Simulation summary

DFT-HSE06 run on PdAu4In (100) (C2/m), 13.0 Å thick film finished: density of states within about 0.2 eV of the Fermi level = 0.276 states/eV per atom
WC run on Cu2Al (001) (Cmcm), 8.5 Å thick film finished: density of states within about 0.2 eV of the Fermi level = 0.368 states/eV per atom
DFT-HSE06 run on B27-TiB (110), 8.1 Å thick film finished: density of states within about 0.2 eV of the Fermi level = 0.293 states/eV per atom
r2SCAN+SOC run on Rh2Pt (I4/mmm) finished: density of states within about 0.2 eV of the Fermi level = 1.469 states/eV per atom, mean Fermi velocity = 4.190 10⁵ m/s
DFT-HSE06 run on Sc3SnO (P4/mbm), (100) surface, 9.2 Å film finished: density of states within about 0.2 eV of the Fermi level = 0.680 states/eV per atom
DFT-HSE06 run on WPd4 (001) (I4/m), 9.6 Å thick film finished: density of states within about 0.2 eV of the Fermi level = 0.556 states/eV per atom
r2SCAN+rVV10 run on CaZn2GaAl (100) (Imm2), 12.2 Å thick film (remark: doubtful) finished: density of states within about 0.2 eV of the Fermi level = 0.391 states/eV per atom
SOGGA run on Pt2CuZn (100) (I4/mmm), 9.9 Å thick film finished: density of states within about 0.2 eV of the Fermi level = 0.359 states/eV per atom
DFT-PBEsol run on BaPt4Si4 (100) (I4/m), 8.4 Å thick film finished: density of states within about 0.2 eV of the Fermi level = 0.342 states/eV per atom
DFT-PBEsol run on Au5Ag (10-10) (P-62m), 17.2 Å thick film finished: density of states within about 0.2 eV of the Fermi level = 0.303 states/eV per atom
DFT-HSE06 run on Ti6Ta2Mo (P-3) finished: density of states within about 0.2 eV of the Fermi level = 0.573 states/eV per atom
DFT-PBEsol run on YCo2BGe, slab model of the (100) surface, thickness: approx. 7 Å, indexing: ordered cell, substitution: Pt for outermost Co finished: density of states within about 0.2 eV of the Fermi level = 0.530 states/eV per atom